Calculated properties

1. VZn₃Pt₅ [Imm2]: r²SCAN+rVV10 (remark: doubtful: the cell and its end members may not have kept one structure) energy of mixing from VZn8 and VPt8 in the I4/mmm structure -258.3 meV/atom